First-principles data

Formula	Space group	Functional	Remark	Result
triclinic BaAg₂Zn₂	P1̄, No. 2	DFT-r2SCAN	-	formation energy -0.18 eV/atom
orthorhombic La₂YBi₃	Immm, No. 71	r2SCAN+rVV10	-	absorption of a small sphere in water (400 to 700 nm) 11 μm²/μm³; absorption of a small sphere in water (700 to 1350 nm) 4.5 μm²/μm³
RuCuZnAl	Pmmm	DFT-r2SCAN	metallic, and in good metals electrons carry most of the heat	bulk over shear modulus 2.09; longitudinal sound speed 5.92 km/s; transverse sound speed 3.20 km/s; mean sound speed 3.58 km/s; Debye temperature 453 K; minimum lattice thermal conductivity 1.2 W/(m K)
tetragonal YNiSn₃	I4mm, No. 107	DFT-r2SCAN	-	electrons per atom (filled shells, Y 4d) 2.1; band centre from the Fermi level (filled shells, Y 4d) -2.76 eV; electrons per atom (filled shells, Ni 3d) 9.0; band centre from the Fermi level (filled shells, Ni 3d) -2.56 eV; electrons per atom (filled shells, Sn 5s) 1.5; band centre from the Fermi level (filled shells, Sn 5s) -7.70 eV
monoclinic KPb₂Br₅	-	r2SCAN+rVV10	-	volume 31.1 Å³/atom
tetragonal Sr₄AsS₂Cl	I4/mmm, No. 139	r2SCAN+SOC	-	valence spin splitting 0.00 meV; valence spin splitting coefficient α 0.00 eV Å; conduction spin splitting 0.00 meV; conduction spin splitting coefficient α 0.00 eV Å
hexagonal U₃CrSb₅	P6₃/mcm, No. 193	DFT-r2SCAN	-	plasma frequency 2.80 eV; rms Fermi velocity 3.28 ×10⁵ m/s; resistivity times mean free path 30.7 ×10⁻¹⁶ Ω m²; lowest plasma frequency 1.98 eV; highest plasma frequency 3.97 eV; resistivity times mean free path along best axis 19.7 ×10⁻¹⁶ Ω m²
monoclinic Cs₂Tl₂SnBr₆	C2/m, No. 12	r2SCAN+rVV10	-	formation energy -1.27 eV/atom
monoclinic CsHgF₆	C2/m, No. 12	r2SCAN shifted to the HSE06 gap	-	refractive index at long wavelengths 1.84; electronic permittivity 3.37; refractive index at 589 nm 2.08; birefringence at long wavelengths 0.050; birefringence at 589 nm 0.303; onset of direct absorption at 1 per μm 1.71 eV
monoclinic Ba₂SrYS₄	P2/m, No. 10	r2SCAN+rVV10	-	permittivity at 633 nm (ε1) 2.2; permittivity at 633 nm (ε2) 0.32
monoclinic Zr₂SeS₂	C2/m, No. 12	DFT-r2SCAN	-	absorption of a small sphere in water (400 to 700 nm) 23 μm²/μm³; absorption of a small sphere in water (700 to 1350 nm) 10 μm²/μm³
rhombohedral Co₂CrTi₃(PO₄)₆	R3, No. 146	r2SCAN+U shifted to the HSE06 gap	-	calculated onset above band gap 0.00 eV; onset of direct absorption at 10 per μm 1.47 eV; direct absorption at 589 nm 0.00 per μm; efficiency of an ideal solar cell 0.5 μm thick by direct absorption 11.9 %